According to PET-OMAD-S (machine-learned potential), Hf3Zr [Pmm2] has a formation energy of 0.0 eV/atom.
According to optB88-vdW, ScPt2In [P4/mmm, #123] has a formation energy of -0.9 eV/atom.
According to rSCAN, PtGaGe [F-43m, #216] has a formation energy of -0.5 eV/atom.
According to MACE-MPA-0 (machine-learned potential), LaYInAl [F-43m, #216] has a formation energy of -0.4 eV/atom.
According to r²SCAN, ordered Ge0.1Si0.9 [I-4, #82] (remark: doubtful: it includes the strain energy of another functional's geometry) has a formation energy of 0.0 eV/atom.
At the TM level, Ca2AlNbO6 [Fm-3m, #225] shows a formation energy of -3.1 eV/atom.
According to MACE-MPA-0 (machine-learned potential), ordered Hf0.5Zr0.5Co2 [F-43m, #216] has a formation energy of -0.3 eV/atom.
At the GGA-PBEsol level, Mg3IrAu2 [P4/mmm, #123] shows a formation energy of -0.5 eV/atom.
According to HSE06, Mg4ScAg [P4/mmm, #123] has a formation energy of -0.1 eV/atom.
At the PET-OMAD-S (machine-learned potential) level, Ga2AlAsSeS2 [Cm, #8] shows a formation energy of -0.6 eV/atom.
According to PET-MAD-S 1.6 (machine-learned potential), InAl5P3N3 [P3m1, #156] has a formation energy of -0.7 eV/atom.
At the SevenNet-l3i5 (machine-learned potential) level, AgZnSO4F [C2/c, #15] shows a formation energy of -1.3 eV/atom.
At the GGA-PBEsol level, Nb2SnSe6 [P-3m1, #164] (remark: doubtful: it includes the strain energy of another functional's geometry) shows a formation energy of -0.6 eV/atom.
At the LAK level, Ti6SeO5 [P-62m] (remark: doubtful: it includes the strain energy of another functional's geometry) shows a formation energy of -2.2 eV/atom.
At the rMS-RPBEl level, ZrZnGa [F-43m, #216] shows a formation energy of -0.2 eV/atom.
At the GGA-PBEsol level, ordered WNbSi1.5Ge0.5 [Pm, #6] shows a formation energy of -0.2 eV/atom.
According to r2SCAN+rVV10, ordered Zr0.5Ti0.5Au4 [P4/m, #83] (remark: doubtful: it includes the strain energy of another functional's geometry) has a formation energy of -0.4 eV/atom.
At the MACE-MPA-0 (machine-learned potential) level, AgCd2GaO4 [I-42m, #121] shows a formation energy of -1.2 eV/atom.
At the rev-vdW-DF2 level, BaNiCuSi [P-6m2] (remark: doubtful: it includes the strain energy of another functional's geometry) shows a formation energy of -0.4 eV/atom.
At the PET-OMat-S (machine-learned potential) level, ordered In0.5Ga0.5P0.5Sb0.5 [R3m, #160] shows a formation energy of -0.1 eV/atom.
At the r²SCAN level, CaAg4P2 [Cmmm, #65] shows a formation energy of -0.3 eV/atom.
According to TM, PtRhCu2 [Fm-3m] has a formation energy of 0.0 eV/atom.
At the GGA-PBEsol level, ordered CaMgSi0.5Ge0.5 [Pmc21, #26] shows a formation energy of -0.5 eV/atom.
According to GGA-PBEsol, ordered CsCaSb0.25P0.25As0.5 [I4mm, #107] has a formation energy of -0.9 eV/atom.